DFT results

AgAuS (Cmcm) by DFT (PBEsol) → E_form 0.06 eV atom⁻¹
hexagonal TaReSe₄ (P6̄m2) by optB88-vdW → E_form -0.47 eV atom⁻¹